Calculations on a sheet of HfNb3S8 in P-3m1 (2 layers) with PBE+D3(BJ) yield a computed electronic band gap of 0.0 eV.

With GGA-PBE, we obtain for a (010)-oriented orthorhombic W2Ta surface in Fmmm (6.9 Å thin film) a vacuum work function of 4.8 eV.

Calculations on the (010) surface of RbKCu2O4 in Amm2 (11.7 Å film) with MACE-MPA-0+D3(BJ) (machine-learned potential) yield a surface energy per unit area of 0.4 J/m^2.

Calculations on the (010) surface of BaGa2As2 in P21/c (14.8 Å film) with BLYP+D3 yield an electron affinity (EA) of 2.0 eV.

Calculations on a neutral O interstitial in Ti3WSi8 in C2 (36-atom cell) with PW91+U yield an average DOS within approximately ±0.4 eV of the Fermi level of 0.364 states/eV per atom.

Calculations on cubic AlSc3N4 in Pm-3m with SevenNet-0 (machine-learned potential) yield a Debye characteristic temperature from elastic data of 807.6 K.

With GGA-PBEsol, we obtain for a (010)-oriented orthorhombic Mo2TaTi surface in Imm2 (8.9 Å thin film) a surface energy per unit area of 2.7 J/m^2.

Calculations on a sheet of Hf3S4Se2 in Cm (2 layers) with PBE+D3(BJ) yield a ⟨dNN⟩ of 2.566 angstrom, a thickness excluding van der Waals radii of 9.009 angstrom and an average interlayer spacing of 5.921 angstrom.